At the r²SCAN+rVV10 level, a film of Os(0001) on Al2O3(100) (β-gallia type) (remark: this method failed a lab check: a work of adhesion's change between two substrates) shows an interface separation energy of 0.760 J m-2, a W_ad (capped at 2γ_metal) of 0.756 J m-2 and a Young–Dupré contact angle of 142 °. At the r²SCAN+rVV10 level, a film of ZnGa2S4(100) [I-4] on BaSb2O6(10-12) [P-31m] shows a work of separation per unit area of 0.547 J m-2, a minimum atom–atom distance between film and substrate of 1.85 Å and an interfacial dipole shift of -0.0616 eV. According to r²SCAN+rVV10, a film of Ni3Si(110) [Pm-3m] on Mg2GeO4(110) [Fd-3m] (remark: this method failed a lab check: work of separation) has a work of separation per unit area of 2.56 J m-2. According to r²SCAN+rVV10, a film of InGaO3(10-12) [P6_3/mmc] on Si(111) [Fd-3m], coincidence cell 2 has a work of separation per unit area of 2.61 J m-2, a minimum atom–atom distance between film and substrate of 1.66 Å and an interfacial dipole shift of 0.301 eV. At the r²SCAN+rVV10 level, Fd-3m LaRu2(100) on Fm-3m LaS(100) shows a work of separation per unit area of 1.91 J m-2, a minimum atom–atom distance between film and substrate of 2.30 Å and a work function difference (LaRu2 minus LaS) of 1.74 eV. According to r²SCAN+rVV10, a film of Rb2HgO2(101) [I4/mmm] on GdVO4(100) [I4_1/amd] has a work of separation per unit area of 0.629 J m-2, a minimum atom–atom distance between film and substrate of 2.25 Å and an interfacial dipole shift of -3.18 eV. According to r²SCAN+rVV10, a film of YRh2(110) [Fd-3m] on InTaO4(110) [P2/c] (remark: this method failed a lab check: work of separation) has a work of separation per unit area of 2.94 J m-2. At the r²SCAN+rVV10 level, a film of WSe2(0001) [P6_3/mmc] on AlSb(111)B [F-43m] shows a work of separation per unit area of 0.389 J m-2, a minimum atom–atom distance between film and substrate of 2.53 Å and an interfacial dipole shift of -0.540 eV.